Calculated properties

1. glassy InGaZnO₄, Ga atom (bonded to 4 O; 3.00 Å from the defect) at interstitial H (charge +1; as a hydroxyl; nearest metals Ga at 2.4 Å, Zn at 2.5 Å, Zn at 2.7 Å, Zn at 2.8 Å and Ga at 3.0 Å): DFT (r2SCAN) (remark: such values missed their lab check; a learned potential made the glass) quadrupole coupling C_Q of ⁷¹Ga 22.3 MHz, field-gradient asymmetry η 0.65